Simulation summary

1. gas-phase reaction In(NHtBu)3 → In(NHtBu)2 + NHtBu: CCSD(T)//PBE0-D3(BJ) (remark: not checked against measurements) bond dissociation enthalpy at 298 K 278.7 kJ/mol
2. surface reaction CH3CNCH3_ads → CH3NCCH2_ads + H_ads on NiAl(110), Al/Ni termination: rev-vdW-DF2 r(C···H) of the scissile bond in the transition structure 1.46 Å, magnitude of the TS imaginary frequency with the slab atoms held fixed 881 cm^-1, transition-state net Bader charge of the adsorbate -1.44 e, ZPE correction to Ea,fwd -0.14 eV
3. Ta2N (space group P-3m1), randomly placed H atoms on N sites, 6.1 per 100 lattice sites, or 18% of the N sites: DFT-PBEsol density of states at the Fermi level 0.46 states/(eV atom)
4. gas-phase DEA channel GaF3(thf) + e⁻ → F⁻ + GaF2(thf), thf: tetrahydrofuran: ωB97M-V//ωB97X-D3(BJ) (remark: not checked against measurements) minimum energy thermochemically required for the reaction at 0 K 2.22 eV
5. Ru (0001), bare, reaction AlEt3 → AlEt2* + Et* (AlEt3 = triethylaluminium) at a full inhibitor layer of (dimethylamino)trimethylsilane (bound by SiMe3(NMe2) → SiC5H14N* + ½ H2; 1.9 per nm²), 1.57 nm² supercell: optB88-vdW//r2SCAN+rVV10 (remark: not checked against measurements; the inhibitors move aside, over an unknown barrier) ΔE, separated reactants → adsorbed products -1.17 eV
6. Al-doped polar orthorhombic Hf0.5Zr0.5O2 (Pca2₁) with Al on 6.25% of cation sites and charge-compensating vacancies on 1.56% of O sites, in-plane lattice fixed to the polar phase's (111) plane at +1% biaxial strain, most stable orientation of this phase, one Hf15Zr15Al2O63 special quasirandom structure: r2SCAN+rVV10 (remark: not checked against measurements) relative energy with respect to the ferroelectric Pca2_1 film 0.0 meV per formula unit
7. amorphous-phase InGaZnO4, Ga atom (bonded to 4 O; 3.02 Å from the defect) at an O vacancy (charge +2; the missing O was bonded to 1 In, 1 Ga and 2 Zn; nearest metals Zn at 2.2 Å, Zn at 2.4 Å, In at 2.4 Å, Ga at 3.0 Å and In at 3.6 Å): DFT-r2SCAN (remark: not checked against measurements; a learned potential made the glass; includes a lasting rearrangement of the glass; without the cell's charged background, about 0.2 eV higher per unit of positive charge; with the core hole its sign may differ) Ga 1s binding energy shift in the initial-state approximation, relative to the Ga mean in the pristine film 0.47 eV, Ga 1s binding energy shift without final-state effects, relative to the same atom in the absence of the defect 0.27 eV
8. reaction Ir(EtCp)* + O* → Ir(cyclo[C(CHCH3)CHCHCHCH])* + OH* on Ir(111): harmonic transition-state theory on rev-vdW-DF2 (remark: this method missed its lab check on barriers) log10 of the forward rate constant in site⁻¹ s⁻¹ at 200 °C and unit coverages 1.4, log10 of the forward rate constant in site⁻¹ s⁻¹ at 300 °C and unit coverages 3.4, log10 of the forward rate constant in site⁻¹ s⁻¹ at 400 °C and unit coverages 4.8, log10 of the reverse rate constant in s⁻¹ at 300 °C, per site at unit coverages 7.6
9. the reaction Ta(CH3O)5* + H* → Ta(CH3O)4* + CH3OH* on Al-terminated Al3Ta(110): optB88-vdW//rev-vdW-DF2 (remark: this method puts whole depositions too far uphill) reaction energy with each species adsorbed separately 0.75 eV
10. gaseous Co(NO)(PF3), name: nitrosyl(trifluorophosphine)cobalt: ωB97M-V//ωB97X-D3(BJ) (remark: not checked against measurements; spin-contaminated) AIE 7.16 eV
11. aqueous [Ni(C2H4NO2)(H2O)4]⁺ ion, octahedral, triplet, ligand bound by 1 amine N and 1 carboxyl O; ligand, in any protonation state: glycinate: B3LYP-D4/C-PCM with 12 explicit outer waters mean Ni–O_carboxyl distance 2.046 Å, Ni–N(ligand amine) distance (mean) 2.086 Å, d_avg(Ni–OH₂) 2.125 Å, hydrogen-bond number NHB (donor: solute, acceptor: outer waters) 8, H-bond count with outer waters (solute as acceptor) 6
12. tetragonal (P42/nmc) HfO2:Al with Al at a cation-site fraction of 12.5% and compensating V_O at an O-site fraction of 3.12%, in-plane lattice fixed to the polar phase's (111) plane at 0% biaxial strain, most stable orientation of this phase, one Hf28Al4O62 special quasirandom structure: DFT (LDA) (remark: not checked against measurements; the tetragonal cell is distorted, and is tetragonal only on average) calculated bandgap energy (counting any defect levels) 4.14 eV
13. amorphous Al2O3 surface bearing 7.2 OH groups per nm², reaction O-[C3H9Si]* + Hf(NMe2)4 → O-Hf(NMe2)3* + [C3H9Si]NMe2 (Hf(NMe2)4 = tetrakis(dimethylamido)hafnium) at a full inhibitor layer of (dimethylamino)trimethylsilane (bound by SiMe3(NMe2) + H* → SiC3H9* + C2H7N; 2.7 per nm²), 1.11 nm² supercell: HSE06-D3(BJ)//r2SCAN+rVV10 (remark: not checked against measurements; from a constrained structure, not a true saddle; one patch of a glass that a learned potential made; the slab has a lower form; the true top may be higher) ETS − E(separated reactants) 1.58 eV, reaction barrier from the adsorbed state 2.44 eV
14. reaction Al(acac)(CH3)2* → Al(acac)(CH3)* + CH3* on Rh(111), acac: acetylacetonate: optB88-vdW//rev-vdW-DF2 (remark: the same calculation in rev-vdW-DF2 missed its lab check) apparent activation energy relative to the gas-phase reactant -2.04 eV
15. O vacancy–N complex near the amorphous Al2O3/bixbyite In2O3(001) interface, z = 1.9 Å into amorphous Al2O3, with z = 0 at interface 1: DFT-r2SCAN (remark: one site in one model; the glass itself may hold the carrier; the same calculation in HSE06 missed its lab check) ε(+3/+2) relative to the valence band maximum of bixbyite In2O3 0.31 eV, ε(+2/+1) relative to the valence band maximum of bixbyite In2O3 1.00 eV, ε(+1/0) relative to the valence band maximum of bixbyite In2O3 1.23 eV
16. β-Ga2O3(010) slab with a fluorinated surface holding 11.6 F per nm², reaction Ga* + 3 F* + 2 CH3SH(g) → Ga vacancy + GaF(SCH3)2(g) + 2 HF(g) at a top Ga atom (originally bonded to 3 F and 2 O), 1.37 nm² surface cell: ωB97M-V//r2SCAN+rVV10 (remark: r2SCAN+rVV10 missed its lab check on which materials etch; the surface is metastable, as it has a lower form) total reaction energy per atom removed 4.52 eV